Computed values

## In3Sn5 (Pmmm), neutral In vacancy (next to 4 In and 8 Sn), Sn-rich case, periodic cell with 32 atoms
HSE06 results
remark: doubtful: it includes the strain energy of another functional's geometry
formation energy E_f: 0.5 eV

## MoCoP (Pnma), neutral Co vacancy, 24-atom cell, from the pure elements
MACE-MPA-0 (machine-learned potential) results
formation energy E_f: 1.1 eV

## La2Cu3Al (P63/mmc), neutral Cu vacancy, 36-atom cell, from the pure elements
HSE06 results
remark: doubtful: it includes the strain energy of another functional's geometry
formation energy E_f: 1.1 eV

## ZnBi2MnO6 (R3), neutral H interstitial, 30-atom cell, chemical potentials of the pure elements
LDA results
remark: doubtful: it includes the strain energy of another functional's geometry
formation energy E_f: -0.1 eV

## Nb2MoCN2 (P3m1), neutral N-on-C antisite, 24-atom cell, from the pure elements
TM results
remark: doubtful: it includes the strain energy of another functional's geometry
formation energy E_f: -1.0 eV

## CuSn2GaO4 (C2/m), neutral Cu vacancy, 32-atom cell, chemical potentials of the pure elements
r²SCAN results
formation energy E_f: 0.9 eV

## Sn4PtS10 (P-3m1), neutral S vacancy (site 4 of 5), 45-atom cell, chemical potentials of the pure elements
r²SCAN results
remark: doubtful: it includes the strain energy of another functional's geometry
formation energy E_f: 1.7 eV

## AgSbO3 (C2/m), neutral H interstitial, 30-atom cell, from the pure elements
HSE06 results
remark: doubtful: it includes the strain energy of another functional's geometry
formation energy E_f: 0.5 eV

## Ti2SiAs3 (P-4m2), neutral As-on-Si antisite, 48-atom cell, chemical potentials of the pure elements
HSE06 results
remark: doubtful: it includes the strain energy of another functional's geometry
formation energy E_f: 0.3 eV

## YScO3 (R-3), neutral Sc vacancy, 40-atom cell, chemical potentials of the pure elements
r2SCAN+rVV10 results
remark: doubtful: it includes the strain energy of another functional's geometry
formation energy E_f: 14.4 eV

## Sr3MnN3 (Cmcm), neutral N interstitial, 28-atom cell, chemical potentials of the pure elements
r2SCAN+rVV10 results
remark: doubtful: it includes the strain energy of another functional's geometry
formation energy E_f: 0.3 eV

## Hf2Se3Te (C2/m), neutral Se vacancy (site 2 of 3), 24-atom cell, chemical potentials of the pure elements
MACE-MPA-0 (machine-learned potential) results
remark: doubtful: it includes the strain energy of another functional's geometry
formation energy E_f: 3.4 eV

## Sc2Te3 (C2/m), neutral Te interstitial, Te-rich case, periodic cell with 30 atoms
PBEsol results
formation energy E_f: 1.6 eV

## Hf3B2Bi (P63/mmc), neutral N interstitial, 36-atom cell, from the pure elements
WC results
remark: doubtful: it includes the strain energy of another functional's geometry
formation energy E_f: -1.5 eV

## LaYBC2 (I4mm), neutral B-on-C antisite (site 2 of 2), 25-atom cell, chemical potentials of the pure elements
PBEsol results
formation energy E_f: 0.5 eV

## MgZr9In2 (P4/mmm), neutral H interstitial, 24-atom cell, chemical potentials of the pure elements
SOGGA11 results
remark: doubtful: it includes the strain energy of another functional's geometry
formation energy E_f: -0.6 eV